Calculations on La on Hf's site next to Mg on Hf's site in HfZrO4 (Pc) (polar orthorhombic phase, Hf and Zr in alternate (001) planes, charge 0, spin 1/2, about C1 symmetry, nucleus: Zr with 7 O at 2.05 to 2.27 Å, 2.09 Å from the atom with the most spin) with DFT-HSE06 (remark: a lower, rearranged state exists) yield a ⁹¹Zr nuclear quadrupole coupling constant (NQCC) of 24.7 MHz, an asymmetry parameter η of 0.89, a N↑ − N↓ in the atom's Voronoi cell of -0.015 electrons, a s contribution to the site's PAW-sphere spin magnetisation of -0.003 electrons, a p-orbital spin population in the atom's PAW sphere of -0.001 electrons and an atomic d spin population ρ_d (PAW sphere) of -0.011 electrons. Calculations on In(Zr) in monoclinic ZrO2 (charge 0, spin 1/2, about C1 symmetry, nucleus: Zr with 7 O at 2.09 to 2.20 Å, 2.09 Å from the atom with the most spin) with r2SCAN on HSE06 geometries (remark: a lower, rearranged state exists) yield a ⁹¹Zr nuclear quadrupole coupling constant (NQCC) of -34.9 MHz and a N↑ − N↓ in the atom's Voronoi cell of -0.018 electrons.